Calculated properties

At the PBE level, W2TiVO8 (space group Immm) (+1.2% biaxial strain in the (001) plane) (remark: not the ground state) shows a volume of 11.2 Å3/atom. At the PBE+D3(BJ) level, PbGeAs2 (space group R3m) shows a volume of 30.0 Å3/atom. According to PW91, PbTiO₂S (space group P4mm, no. 99) (P = 5 GPa) has a directionally averaged hole effective mass (harmonic mean) of 0.418 m_e. At the PBEsol level, MnHgSe₂ (space group R3m, no. 160) (remark: not the ground state) shows a magnetization M of 1.25 μB per atom. At the LDA level, Ti₃P₂S₃ (space group P-62m, no. 189) (remark: doubtful) shows a near-Fermi-level density of states (DOS, window half-width ≈ 0.2 eV) of 0.328 states/eV per atom. At the LDA level, dicopper telluride (Cu₂Te) (space group Fm-3m, no. 225) (P = 9 GPa) shows a near-Fermi-level density of states (DOS, window half-width ≈ 0.2 eV) of 0.052 states/eV per atom. At the PET-OMat-S (machine-learned potential) level, TiNb3Co8 (space group P-4m2) shows a B0 of 200 GPa. According to rev-vdW-DF2, AlB₂N₃ (space group Cm, no. 8) (P = 2 GPa) has a volume of 9.0 Å3/atom. According to PBE, Pb₂HfTiO₆ (space group P4mm, no. 99) (under biaxial strain of -0.8% in the (001) plane) has an ε⊥ (normal to the (001) plane) of 2.092 %. At the r²SCAN level, Ti4Ta2CN (space group P-3m1) shows a volume of 14.1 Å3/atom. At the PBE level, Cu₂InGaO₄ (space group Pmma, no. 51) (+1.5% axial strain in the [001] direction) shows a maximum first-shell Cu–neighbour separation r_max of 1.865 angstrom and an average lateral strain of -0.377 %. At the WC level, Hf₆C₅ (space group C2/m, no. 12) (under biaxial strain of +2.4% in the (001) plane) shows a calculated Eg of 0.00 eV.